{"formula": "Sr3SeTe2", "sg": "Immm, no. 71", "xc": "DFT (r2SCAN)", "atomic volume [Å^3/atom]": 35.4}